## H/Si(001)-(2×1) (fully covered apart from the reacting sites), band of the rock of SiH3 bonded to Ge (2 modes per cell) at the reacting site after the step SiH3Cl(g) → SiH3* + Cl* (at neighbouring atoms of two dimers in one row (bare Ge and bare Ge)), cell area 2.4 nm²
r2SCAN+rVV10 results
remark: not checked against measurements; this method's intensities are noisy on Si and Ge, and weak ones by twofold or more; the product may have lower forms
infrared intensity (per cell, field normal to the surface): 1.5 km/mol

## amorphous SiO2 with a surface OH density of 4.1 nm⁻², band of the rock of CH3 bonded to Si (the highest in wavenumber of 3 such; 3 modes per cell) at the reacting site after the step O-H* + SiMe3Cl → O-SiMe3* + HCl, cell area 1.5 nm²
r2SCAN+rVV10 results
remark: not checked against measurements; one small patch, and a learned potential made the glass; the product may have lower forms
infrared intensity (per cell, field normal to the surface): 63 km/mol

## β-Si3N4(0001) with NH2 and NH coverages of 6.0 and 6.0 nm⁻², band of the rock of CH3 bonded to Si (the highest in wavenumber of 3 such; 2 modes per cell) at the reacting site after the step N-H* + SiMe2(NMe2)2 → N-SiMe2(NMe2)* + HNMe2, cell area 1.5 nm²
GGA-PBEsol results
remark: not checked against measurements; the product may have lower forms; rough, from few k-points
infrared intensity (per cell, summed over both in-plane directions): 280 km/mol